Computed values

SevenNet-l3i5 (machine-learned potential) predicts that the Cd-Ga compound CdGa₂ [I4/mmm] (keeping the InGa₂ lattice) (remark: doubtful: it relaxed to a cell whose proportions differ from the given one's by over 8%) has an elastic stiffness c11 of 20.52 GPa, an elastic stiffness c12 of 32.98 GPa, an elastic stiffness c13 of 28.94 GPa, an elastic stiffness c33 of 35.96 GPa and an elastic stiffness c44 of -2.32 GPa.
BEEF-vdW predicts that β-hafnium metal (remark: doubtful: the cell is unstable against strain in DFT) has an elastic stiffness c11 of 77.46 GPa, an elastic stiffness c12 of 118.6 GPa and an elastic stiffness c44 of 56.84 GPa.